Simulation summary

Crystal; Symmetry; System; Theory; Remark; Electron effective mass [m₀]
Ga3PAs2; Cmc21; -; PBEsol; -; 0.15
GaLiS2; R3m; -; PBEsol; -; 0.19
LuInScAlO6; R3; -; r2SCAN; -; 0.44
MgBaNa2PNO8; P3; uniaxial strain ∥ [11-20]: +3.6%, transverse dimensions constant; PBE; -; 0.60
MnS; Cmc21; uniaxial strain ε = -0.75% along [100]; LDA; doubtful; 1.22
GaSr3PO7; P63mc; at the lattice parameters of Ba3GaPO7; r2SCAN; -; 0.47
SnSi3S8; C2; -; PBE; -; 0.60
BiSbSe3; Cc; -; PBE; -; 0.24